First-principles data

a (10-17)-oriented Ti<sub>5</sub>C<sub>4</sub>O surface [R-3m] was studied in r²SCAN, where its WF equals 3.83 eV.
Within r²SCAN, the (102) facet of niobium gallium antimonide Nb<sub>5</sub>Ga<sub>2</sub>Sb [I4/mcm] is found to have a WF of 4.07 eV.
The (102) surface of Ce2SnO2 [I4/mmm] was studied in r²SCAN, where its WF equals 3.12 eV.
The (20-1) surface of Zr3NiGe3 [C2/m] (no spin) was studied in r²SCAN, where its WF equals 3.32 eV.
Within r²SCAN+rVV10, the (001) facet of niobium sulfide Nb<sub>2</sub>S [P4/nmm] is found to have a WF of 4.17 eV.
Within r²SCAN, the (112) facet of magnesium platinum germanide Mg<sub>2</sub>PtGe<sub>2</sub> [C2/m] is found to have a WF of 4.32 eV.
Within r²SCAN, a (102)-oriented Zr<sub>6</sub>O<sub>2</sub>N surface [Pnnm] is found to have a WF of 2.99 eV.
Within r²SCAN+rVV10, the (111) facet of yttrium zirconium oxide Y<sub>3</sub>ZrO [Pm-3m] is found to have a WF of 3.65 eV.
The (210) surface of Ho2Tl3 [P4/m] was studied in r²SCAN, where its WF equals 3.64 eV.
Within r²SCAN+rVV10, a (10-14)-oriented Sb<sub>3</sub>Se<sub>2</sub> surface [R-3m] is found to have a WF of 4.76 eV.
a (0001)-oriented intermetallic SrLaIn surface [P6<sub>3</sub>/mmc] was studied in r²SCAN, where its WF equals 2.31 eV.
The (11-1) facet of platinum silicide Pt<sub>3</sub>Si [C2/m] was studied in r²SCAN, where its WF equals 5.31 eV.
a (40-1)-oriented intermetallic SrCu<sub>2</sub>Sn<sub>2</sub> surface [C2/m] was studied in r²SCAN, where its WF equals 3.58 eV.
The (110) surface of CrGa4 [Im-3m] (no spin) was studied in r²SCAN, where its WF equals 3.91 eV.
The (105) surface of Fe3Ni2 [P4/mmm] was studied in r²SCAN, where its WF equals 4.88 eV.
Within r²SCAN, the (110) surface of Sc6Ni2Ge [Immm] (no spin) is found to have a WF of 3.73 eV.
Within r²SCAN, the (111) facet of cobalt aluminum boride Co<sub>3</sub>Al<sub>2</sub>B<sub>2</sub> [Cmmm] (spin-restricted) is found to have a WF of 4.91 eV.
The (311) surface of HfCr2 [Fd-3m] (no spin) was studied in r²SCAN, where its WF equals 3.81 eV.
The (11-20) facet of zirconium niobium nitride ZrNb<sub>3</sub>N<sub>4</sub> [P-6m2] was studied in r²SCAN, where its WF equals 4.50 eV.
The (210) facet of Co<sub>2</sub>Ge (dicobalt germanide) [Pnma] was studied in RPBE, where its WF equals 4.53 eV.
The (0001) surface of Hf2N [P-3m1] was studied in r²SCAN, where its WF equals 4.72 eV.
Within PBEsol, the (02-21) surface of β-YAl3 [R-3m] is found to have a WF of 3.93 eV.
Within r²SCAN, the (001) surface of Hf11N12 [P-1] is found to have a WF of 2.22 eV.
The (061) surface of Ca2Cu2Ag [Cmmm] was studied in r²SCAN, where its WF equals 3.05 eV.